Crystal	Symmetry	Functional	Formation energy [eV atom⁻¹]
Hf2Al3C4	P63/mmc	PET-OMAD-S (machine-learned potential)	-0.5